Simulation summary

Sr3BiO5 [C2/c] was studied in r2SCAN meta-GGA, where its formation enthalpy equals -2.39 eV per atom.